Q: What does DD-r2SCANH give for a neutral Mg vacancy (site 2 of 2) in Mg2CdO3 (space group Cc) (36-atom cell)?
A: The calculated occupied-unoccupied gap is 1.665 eV, the total magnetic moment per cell is 2 μ_B and the maximum atom-resolved spin moment is 0.816 μ_B.

Q: What does DFT (PBEsol) give for the (001) surface of RuRh5Al6 (space group Immm) (12.6 Å film)?
A: The specific surface energy is 2.30 J/m^2.

Task: estimate the DFT (PBEsol) result for monoclinic YRhBi2 (space group C2/m).
Answer: frequency of the lowest Γ-point optical mode (negative values denote imaginary frequencies) 37.38 cm^-1

Task: estimate the HSE06 hybrid DFT result for a neutral Se vacancy in Cd4MnSe4Te (space group I-4) (30-atom cell).
Answer: average outward breathing displacement of the defect's nearest neighbours -0.275 angstrom and largest host-atom relaxation distance 0.659 angstrom

Q: What does TPSS give for orthorhombic Rb2CuAuI4Br2 (space group Fmmm) (remark: doubtful: it includes the strain energy of another functional's geometry)?
A: The energy relative to the composition-weighted average of Rb2CuAuI6 and Rb2CuAuBr6 in their I4/mmm forms is 14.18 meV per atom.

Q: What does PET-OMat-S (machine-learned potential) give for the neutral arsenic self-interstitial (As_i) in cubic Ti4As3 (space group I-43d) (28-atom supercell, As-rich conditions)?
A: The formation enthalpy is 4.59 eV.

Task: estimate the DFT-LDA result for the (100) surface of Na2PdH4 (space group I4/mmm) (13.1 Å film).
Answer: valence band maximum below the vacuum level 5.90 eV

Q: What does DFT (PBEsol) give for a (11-20)-oriented surface of rhombohedral CdAl4As4Se (space group R3m) (film thickness 4.0 Å)?
A: The specific surface energy is 0.57 J/m^2.

Task: estimate the HSE06 hybrid DFT result for BaAu2InSn (space group I-4m2).
Answer: calculated energy gap 0.00 eV

Q: What does r2SCAN meta-GGA give for a (101)-oriented surface of tetragonal PtTe (space group P42/mmc) (film thickness 3.4 Å)?
A: The mean NN distance is 2.489 angstrom, the vertical distance between the film's topmost and bottommost nuclei is 1.212 angstrom and the shortest interatomic contact is 2.457 angstrom.

Task: estimate the r2SCAN+SOC result for a neutral Y-on-In antisite in Y3NiIn3Si2 (space group P31m) (27-atom cell, from the pure elements) (remark: doubtful: it includes the strain energy of another functional's geometry).
Answer: formation enthalpy 0.13 eV

Q: What does DFT (PBEsol) give for a (010)-oriented surface of orthorhombic Ir5RhAl6 (space group Cmmm) (film thickness 6.3 Å) (remark: doubtful)?
A: The near-Fermi-level density of states (DOS, window half-width ≈ 0.2 eV) is 0.448 states/eV per atom.

Q: What does DFT (PBEsol) give for a (0001)-oriented surface of rhombohedral Nb3N2 (space group R-3c) (film thickness 10.3 Å)?
A: The work function is 4.81 eV.

Task: estimate the r2SCAN meta-GGA result for a lead substitutional on gallium (PbGa) in hexagonal Hf2Mn3Ga (space group P63/mmc) (sublattice concentration 1/6).
Answer: ΔE_sub 2.28 eV

Task: estimate the HISS result for a (001) film of MnGaSn (about 12 Å thick, with Ge for the outermost Sn) (remark: doubtful).
Answer: work function 4.84 eV

Q: What does r2SCAN meta-GGA give for the (100) surface of SrAuP (space group I-4m2) (4.3 Å film)?
A: The specific surface energy is 0.92 J/m^2.